Simulation summary

A 2D slab of ScTe3 was studied in HSE06, where its work function equals 4.8 eV.
When MoO3 (α, orthorhombic) is measured, the band gap is 3.0 eV (bulk, approximate value). β′-MoO3 in P21/c, #14 was studied in HISS, where its computed widest gap near the Fermi level equals 3.404 eV and its computed gap between filled and empty levels equals 3.404 eV.
Li incorporated on the Zn sublattice in Al3ZnRu2 in P4/mmm, #123 (1/4 substitution) was studied in r²SCAN, where its lattice constant a equals 3.093 Å, its lattice constant c equals 8.570 Å, its mean distance from the doped site to its 10 nearest neighbours equals 2.695 Å and its change in volume per atom equals -0.075 %.
HfY2N3 in P-3m1, #164 was studied in GGA-PBEsol (remark: without LO-TO splitting), where its highest zone-center phonon equals 523 cm-1.
Within PBEsol+D3(BJ), orthorhombic Cu2GeSe3 in Imm2 is found to have a density of states within about 0.4 eV of the Fermi level of 0.214 states/eV per atom.
Al5NiCo4 in P4/mmm, #123 was studied in MACE-MPA-0 (machine-learned potential), where its lowest optical phonon at the zone centre (negative if imaginary) equals 100.4 cm⁻¹.
Within GGA-PBEsol, Nb3Cu2Al4 in C2/m is found to have a volume of 15 Å³/atom.
Zn6ScY in P4/mmm, #123 was studied in r²SCAN, where its lattice constant a equals 4.528 Å and its lattice constant c equals 6.503 Å.